Be2ZnN2 (space group R-3m, #166) by HSE → computed Eg (direct) 2.88 eV, density 4.17 g/cm³
ZnCs4O3 (space group Aea2, #41) by HSE → computed Eg (direct) 2.79 eV
NbRbB2O6 (space group Pmn2_1, #31) by HSE → computed Eg (direct) 5.08 eV
alpha-AlLiO2 by HSE → computed Eg (direct) 8.54 eV
BaCsF3 (space group Pnma, #62) by HSE → computed Eg (direct) 7.80 eV
Pt2Y2O7 (space group Fd-3m, #227) by r²SCAN → computed Eg (direct) 2.22 eV
ZnAsO2Cl (space group P4mm) by HSE → computed Eg (direct) 3.50 eV
Na4PbO4 (space group P-1) by r²SCAN → computed Eg (direct) 1.81 eV
InTlBr4Cl2 (space group C2, #5) by HSE → computed Eg (direct) 2.82 eV
PdAs2O6 (space group P-31m, #162) by HSE → computed Eg (direct) 3.53 eV
HoRbO2 (space group R-3m, #166) by HSE (remark: 4f levels left out) → computed Eg (direct) 5.28 eV
K3SbO4 (space group P2/c, #13) by HSE → computed Eg (direct) 3.97 eV